First-principles data

Within SevenNet-0+D3(BJ) (machine-learned potential), a neutral Li interstitial in cadmium aluminum tin oxide (CdAl₂SnO₆) (space group No. 164) (30-atom cell, from the pure elements) is found to have an energy of formation of -2.42 eV.
Within PBE, a neutral O self-interstitial in lithium titanium oxide (Li₄TiO₄) (space group No. 63) (36-atom cell, from the pure elements) is found to have an energy of formation of 0.99 eV.
A neutral O vacancy (next to 2 Si) in TiSi₂O₆ (space group No. 21) (36-atom cell, from the pure elements) was studied in SevenNet-l3i5 (machine-learned potential), where its energy of formation equals 5.72 eV.
A neutral Ge vacancy (site 4 of 5) in Ge₅Si₃ (space group No. 1) (32-atom cell, Si-rich) was studied in PBEsol, where its energy of formation equals 2.91 eV.